Computed values

the lithium magnesium tungsten oxide Li2Mg2W2O9 in P-3c1 was studied in HSE06, where its theoretical minimum direct energy gap equals 5.26 eV. CaMgP8 in P-1 was studied in r2SCAN+rVV10, where its compression modulus equals 59 GPa. Ti5GeN4 in R-3m was studied in r²SCAN, where its cell volume per atom equals 10.8 Å³ per atom. Within r²SCAN, a (20-21) slab of Pt-Ga compound PtGa in P63/mmc is found to have a surface energy γ of 1.27 J m-2. Within r²SCAN, a (100) slab of lanthanum nickel germanide LaNiGe3 in I4mm (non-spin-polarized) is found to have a surface energy γ of 0.92 J m-2. the indium vanadium oxide InVO4 in Cmcm was studied in r²SCAN, where its shear modulus equals 45 GPa and its modulus of elasticity equals 116 GPa. the zirconium cobalt silicide Zr3Co4Si4 in Immm was studied in LDA, where its formation energy equals -0.93 eV per atom. RbIO3 in R3m was studied in r²SCAN, where its shear modulus equals 17 GPa and its modulus of elasticity equals 41 GPa.